Simulation summary

free-standing HfO2 slab (parent phase: polar orthorhombic Pca21, orientation: (111), cation layers: 5), P ∥ c, OH⁻(ads) on the P+ face and H⁺(ads) on the P− face, 2 of each per 45 Å² cell
functional: r2SCAN+rVV10
remark: not checked against measurements; sensitive to the arrangement of H
vacuum level at the polarization's positive face minus that at its negative face: 0.07 eV
change in ionisation energy from the bare film (from the bulk band edge, mean of both faces): -1.81 eV

a-InGaZnO4 cooled at a rate of 270 × 10¹² K/s, O atom (bonded to 2 In and 3 Zn at 2.08 to 2.33 Å), pristine structure from quench run 4
functional: HSE06 on r2SCAN geometries
remark: such values missed their lab check; a learned potential made the glass
quadrupole coupling C_Q of ¹⁷O: 2.36 MHz

the gas-phase dissociative electron attachment e⁻ + AsPhCl2 → AsPhCl + Cl⁻
functional: PBE0-D3(BJ)//ωB97X-D3(BJ)
remark: not checked against measurements
thermochemical threshold energy at 0 K: -0.35 eV

the gas-phase dissociative electron attachment e⁻ + HfHCl3 → HfCl3⁻ + H
functional: B2GP-PLYP-D3(BJ)//ωB97X-D3(BJ)
remark: not checked against measurements
thermochemical threshold energy at 0 K: 1.86 eV

gas-phase dissociation HfCl2(OEt)⁺ → HfCl(OEt)⁺ + Cl
functional: ωB97M-V//ωB97X-D3(BJ)
remark: not checked against measurements
dissociation energy at 0 K: 4.88 eV

amorphous Si3N4 with 4.3 NH2 and 4.3 NH per nm², Br atom (no bond to the surface; accepting 3 H bonds from N) of reacted HBr (split into Br (with no bond to the surface) and H (on N)), coverage 0.86 per nm²
functional: r2SCAN ΔSCF on r2SCAN+rVV10 geometries
remark: its lab check passed, but had no case like this; one small patch, and a learned potential made the glass; the surface is metastable, as it has a lower form; other products may be lower
core-level Br 3d5/2 binding energy (from the vacuum level of the adsorbate-free surface, calibrated to one measured line): 71.33 eV

sinoite (disilicon dinitride oxide), vacant nitrogen site (Va_N), charge -2, spin 1/2, about C1 symmetry, nucleus: N with 3 Si at 1.70 to 1.80 Å, 3.88 Å from the atom with the most spin
functional: HSE06
principal ¹⁴N hyperfine value (smallest in size): 25.7 MHz
principal ¹⁴N hyperfine value (middle in size): 25.9 MHz
principal ¹⁴N hyperfine value (largest in size): 30.4 MHz
core-polarization part of the isotropic ¹⁴N hyperfine coupling: -0.91 MHz

densified amorphous SiO2 network, one HCl molecule, energetically preferred site in one glass model, centered 2.38 Å from the nearest atom of the unperturbed network, closest approach H–O at 1.89 Å
functional: rev-vdW-DF2 on r2SCAN+rVV10 geometries
remark: not checked against measurements; the glass is a bond-switching model; for the intact gas, which may also react with the glass
solution energy (from the free gas, negative if bound): 0.37 eV

gaseous Sn(OH)(dmap), name: (1-dimethylamino-2-propoxo)(hydroxo)tin
functional: PBE0-D3(BJ)//ωB97X-D3(BJ)
remark: not checked against measurements; the ion is at best metastable; a dipole-bound anion wouldn't show in this basis
adiabatic electron affinity (the anion is rearranged): 0.06 eV

Mo(PF3)2 adsorbed on the (110) facet of Mo3Si with Si as the terminating layer
functional: optB88-vdW//rev-vdW-DF2
remark: the same calculation in rev-vdW-DF2 missed its lab check
formation energy (against Mo(s), HF(g), PH3(g) and H2(g)): -4.81 eV

amorphous In-Ga-Zn-O (In:Ga:Zn = 1:1:2), O atom (bonded to 1 In, 1 Ga and 1 Zn at 1.82 to 2.19 Å), pristine structure from quench run 5
functional: HSE06 on r2SCAN geometries
remark: such values missed their lab check; a learned potential made the glass
quadrupole coupling C_Q of ¹⁷O: 4.82 MHz

a free-standing (-111) film of 5 cation layers cut from monoclinic (P21/c) Hf0.5Zr0.5O2, Hf and Zr in alternate planes, bare
functional: r2SCAN+rVV10
remark: the same calculation in HSE06 missed its lab check; the k-mesh can miss a band edge
ionisation energy (from the bulk band edge, mean of both faces): 7.21 eV

zinc(II) oxide, nickel replacing zinc (Ni_Zn), charge +1, spin 3/2, about C3v symmetry, nucleus: O with 1 Ni at 1.87 Å and 3 Zn at 2.03 Å, 1.87 Å from the atom with the most spin, mean of 4 alike
functional: HSE06
principal ¹⁷O hyperfine value (smallest in size): -11.3 MHz
principal ¹⁷O hyperfine value (middle in size): -12.1 MHz
principal ¹⁷O hyperfine value (largest in size): -33.4 MHz
core-polarization part of the isotropic ¹⁷O hyperfine coupling: 9.60 MHz

bare molybdenum(110), reaction Mo(NtBu)2(NMe2)2 → Mo(NtBu)(NMe2)2* + NtBu* (Mo(NtBu)2(NMe2)2 = bis(tert-butylimido)bis(dimethylamido)molybdenum) at a full inhibitor layer of (dimethylamino)trimethylsilane (bound by SiMe3(NMe2) → SiC5H14N* + ½ H2; 2.0 per nm²), A = 1.54 nm², P = 10 Pa
functional: transition-state theory on rev-vdW-DF2//r2SCAN+rVV10
remark: not checked against measurements; from a constrained structure, not a true saddle; its electronic state is in doubt; the final products' energy is unknown; the inhibitors move aside, over an unknown barrier; with estimated vibrations
log10 of the net rate per site in s⁻¹, ignoring competing reactions (150 °C): -49.0
log10 of the net rate per site in s⁻¹, ignoring competing reactions (250 °C): -40.9
log10 of the net rate per site in s⁻¹, ignoring competing reactions (350 °C): -35.3

gas-phase reaction e + CH2SH → SH⁺ + CH2 + 2e, parent molecule: sulfanylmethyl radical
functional: CCSD(T)//ωB97X-D3(BJ)
remark: not checked against measurements
thermochemical threshold energy at 0 K: 14.12 eV

surface step cyclo[CH(SiCl2)CHCHCHCH]* → cyclo[CH(SiCl)CHCHCHCH]* + Cl* on the Si-terminated C54-TiSi2(111) surface
functional: optB88-vdW//rev-vdW-DF2
remark: the same calculation in rev-vdW-DF2 missed its lab check
activation barrier from the adsorbed reactant: 0.18 eV

gas-phase dissociative electron attachment e⁻ + CoCl(tmeda) → CoCl⁻ + tmeda, tmeda: tetramethylethylenediamine
functional: PBE0-D3(BJ)//ωB97X-D3(BJ)
remark: not checked against measurements
thermochemical threshold energy at 0 K: 0.68 eV

α-Al2O3(0001) slab with a fluorinated surface holding 10.2 F per nm², reaction Al(acac)3* → Al vacancy + Al(acac)3(g) at a top Al atom (originally bonded to 3 F and 3 O), reconstructed surface, 1.37 nm² cell
functional: r2SCAN+rVV10
remark: not checked against measurements; a state may be metastable; crowded by its periodic images; the starting site has a lower form; the surface has many rebuilt forms, and lower ones may exist
desorption energy of the etch product: 5.56 eV

ZnO:Zr (P6_3mc, N_Zr = 8.8×10²⁰ cm⁻³, substitutional on 2.08% of the Zn sublattice), periodic neutral impurities, r2SCAN lattice of the undoped host, spin-orbit coupling neglected
functional: r2SCAN
remark: not checked against measurements
Fermi level above the conduction band edge (undoped host with as many electrons in jellium): 1.481 eV

gas-phase reaction SiH(CH3)3 + HCl → SiCl(CH3)3 + H2
functional: transition-state theory with Eckart tunneling on r2SCAN-D4//ωB97X-D3(BJ)
remark: the same calculation in ωB97M-V missed its lab check on rates
log10 of the rate constant in cm³ molecule⁻¹ s⁻¹ (100 °C, high-pressure limit): -28.4
log10 of the rate constant in cm³ molecule⁻¹ s⁻¹ (200 °C, high-pressure limit): -25.1
log10 of the rate constant in cm³ molecule⁻¹ s⁻¹ (300 °C, high-pressure limit): -23.0
log10 of the rate constant in cm³ molecule⁻¹ s⁻¹ (400 °C, high-pressure limit): -21.4

gas-phase reaction Fe(CO)4(NMe3) → Fe(CO)4 + NMe3
functional: r2SCAN-D4//PBE0-D3(BJ)
remark: this method missed its lab check; a ground state's spin is unsure
bond dissociation enthalpy at 298 K: 123.6 kJ/mol

gas-phase reaction W((CH3)3CN)2(N(CH3)2)2 → WH((CH3)3CN)2(N(CH3)2) + CH3NCH2
functional: ωB97M-V//PBE0-D3(BJ)
remark: this method missed its lab check on main-group barriers
activation enthalpy at 298 K (one step): 209.3 kJ/mol

AlIr (Pm-3m, cubic), bound N–vacancy pair, with the vacancy on the Al site,, relative to the vacancy-free host, N adjacent to 3 Al and 2 Ir, NH3 as N source and H2 as by-product, pure Al as reservoir for the removed Al
functional: r2SCAN+rVV10 on rescaled r2SCAN geometries
remark: not checked against measurements; the real crystal is probably full of vacancies, unlike this ideal one
solution energy (without zero-point energy): 5.59 eV
solution energy (with zero-point energy from r2SCAN): 5.18 eV

gaseous SiCl(OEt), name: chloro(ethoxo)silicon
functional: ωB97X-D3(BJ)
Hirshfeld charge on the Si atom: 0.30 e
Hirshfeld charge on the Cl atom: -0.17 e
Hirshfeld charge on the ethoxo ligand: -0.13 e

CF* → C* + F* on Ru(0001)
functional: harmonic transition-state theory on r2SCAN+rVV10//rev-vdW-DF2
remark: the same calculation in rev-vdW-DF2 missed its lab check on barriers
log10 of the forward rate constant in s⁻¹ (200 °C): 3.1
log10 of the forward rate constant in s⁻¹ (300 °C): 4.8
log10 of the forward rate constant in s⁻¹ (400 °C): 6.0
log10 of the backward rate constant in s⁻¹ (300 °C, per site at unit coverages): -0.3

H-covered 4H-SiC(0001) with bilayer steps, reaction SiHCl(g) + H* → SiH2Cl* (insertion in a surface bond) at a surface C atom at a step's edge, 2.62 nm² cell
functional: rev-vdW-DF2//r2SCAN+rVV10
remark: not checked against measurements
adsorption energy before reaction (negative if bound): -0.63 eV
reaction energy (from the separated reactants to the product): -1.70 eV

otherwise H-covered Si(001)-2×1, band of the Sn-Si stretch of SiH2 bonded to Cl and Sn (one mode per cell) at the reacting site after the step SiH2Cl2(g) → SiH2Cl* + Cl* (at the two atoms of one dimer (bare Si and bare Sn)), 2.4 nm² cell
functional: r2SCAN+rVV10
remark: not checked against measurements; this method's intensities are noisy on Si and Ge, and weak ones by twofold or more; the product may have lower forms
infrared intensity (per cell, field normal to the surface): 0.1 km/mol

bare copper(111), reaction C5H4N* + H2O → pyridine + OH* at a full inhibitor layer of pyridine (bound by pyridine → C5H4N* + ½ H2; 4.7 per nm²), cell footprint 1.48 nm²
functional: optB88-vdW//r2SCAN+rVV10
remark: r2SCAN+rVV10 missed its lab check on layers' densities and losses; a higher saddle may lie on the way
activation barrier (from the adsorbed state): 0.99 eV
transition-state energy (relative to the separated reactants): 0.67 eV

gaseous VO⁻, triplet, anion of: vanadium monoxide
functional: ωB97X-D3(BJ)
Hirshfeld charge on the V atom: -0.51 e
Hirshfeld charge on the O atom: -0.49 e
Hirshfeld spin population on the V atom: 2.12
Hirshfeld spin population on the O atom: -0.12

AlH* dissociation to Al* and H* on the Co(0001) surface
functional: r2SCAN+rVV10//rev-vdW-DF2
remark: this method puts whole depositions too far uphill
reaction energy (each species adsorbed separately): 0.06 eV

gas-phase dissociative electron attachment e⁻ + InMe2(NMe3) → InMe(NMe3) + CH3⁻
functional: ωB97M-V//ωB97X-D3(BJ)
remark: not checked against measurements
thermochemical threshold energy at 0 K: 1.28 eV

aqueous-phase rupture of the Ge–O linkage in Ge(OH)3-OSiH3, a cluster mimicking the oxide on SiGe, by the HF2⁻ anion, extra explicit waters: 3, etchant: 1 M, mechanism: associative
functional: ωB97M-V/SMD//B3LYP-D4
remark: this method missed its lab check; the change with temperature is unreliable
Gibbs energy barrier at 80 °C (largest rise from the reactants or any minimum reached first): 44.6 kJ/mol
log10 of the Eyring rate per bond in s⁻¹ (80 °C, 1 mol/L of etchant): 6.3